First-principles data

| Crystal | Symmetry | Theory | Remark | Result | experiment |
|---|---|---|---|---|---|
| In2Al3N5 | I-4m2 | PET-OMAD-S (machine-learned potential) | - | volume 12.3 Å³ per atom | - |
| trigonal CsScS₂O₈ | P-3m1, #164 | r2SCAN+D3(BJ)-ATM | - | volume 16.9 Å³ per atom | - |
| tetragonal Mn₃GaN | P4/mmm, #123 | MS1 | not the ground state | density of states within about 0.4 eV of the Fermi level 0.683 states/eV per atom; largest spin moment on one atom 2.734 μB | Mn3GaN (cubic, Pm-3m): ordered moment = 2.34 μB (for Mn, 4.2 K) |
| Te4AsP3Cl4 | P3m1 | rVV10 | doubtful: it relaxed to a cell whose proportions differ from the given one's by over 8% | electron effective mass 0.22 electron masses | - |